With ωB97M-V//ωB97X-D3(BJ), we obtain for gaseous Nb(iPr)F3 (name: trifluoro(isopropyl)niobium) (remark: not checked against measurements) an adiabatic ionisation energy of 7.14 eV.

Calculations on gaseous NiH(dmap) (name: (1-dimethylamino-2-propoxo)hydridonickel) with ωB97M-V//ωB97X-D3(BJ) (remark: not checked against measurements; the ion is at best metastable) yield an adiabatic ionisation energy of 8.01 eV.

Calculations on gaseous Ti(allyl)Cl3 (name: (allyl)trichlorotitanium) with ωB97M-V//ωB97X-D3(BJ) (remark: not checked against measurements; unsure, as CCSD(T) disagrees) yield an adiabatic ionisation energy to the rearranged cation of 8.49 eV.

With CCSD(T)//ωB97X-D3(BJ), we obtain for gaseous Se(NHMe)(NEtMe) (name: (ethylmethylamido)(methylamido)selenium) (remark: not checked against measurements; the ion is at best metastable) an adiabatic ionisation energy of 7.28 eV, an adiabatic electron affinity (anion is a weakly bound complex of fragments) of -0.13 eV and a vertical detachment energy of the anion (weakly bound fragments) of 2.17 eV.

Calculations on gaseous Mo(CO)5(NMe3) (name: pentacarbonyl(trimethylamine)molybdenum) with ωB97M-V//ωB97X-D3(BJ) (remark: not checked against measurements; far from the other functionals) yield an adiabatic ionisation energy of 7.03 eV.

With PBE0-D3(BJ)//ωB97X-D3(BJ), we obtain for gaseous Cr(CO)4(CNMe) (name: tetracarbonyl(methyl isocyanide)chromium) (remark: not checked against measurements; the double hybrid and the other functionals disagree; a ground state's spin is unsure) an adiabatic ionisation energy of 7.03 eV.

With ωB97M-V//ωB97X-D3(BJ), we obtain for gaseous AsCl(NiPr2) (name: chloro(diisopropylamido)arsenic) (remark: not checked against measurements) an adiabatic ionisation energy of 6.58 eV.

Calculations on gaseous CoO(OH)2 (name: dihydroxooxocobalt) with r2SCAN-D4//ωB97X-D3(BJ) (remark: not checked against measurements; this method's vertical and adiabatic electronic energies are in an impossible order, so at least one is poor) yield an adiabatic ionisation energy to the rearranged cation of 10.74 eV.